{"formula": "Sc₄PtIn₃", "sg": "P4/mmm", "xc": "r2SCAN+SOC", "density of states within about 0.2 eV of the Fermi level [states/eV per atom]": 0.722}
{"formula": "Ti4Mo", "sg": "P21/m", "xc": "r2SCAN+SOC", "density of states within about 0.2 eV of the Fermi level [states/eV per atom]": 1.175}
{"formula": "Nb7Ru", "sg": "I4/mmm", "xc": "HSE06 hybrid DFT", "density of states within about 0.2 eV of the Fermi level [states/eV per atom]": 0.700}
{"formula": "(101)-oriented Co₂Pt₃Cu surface", "sg": "P4/mmm", "case": "7.8 Å thick layer", "xc": "GGA-PBEsol", "density of states within about 0.2 eV of the Fermi level [states/eV per atom]": 1.085, "spin polarisation near the Fermi level [%]": -51.37, "largest spin moment on one atom [μB]": 2.035}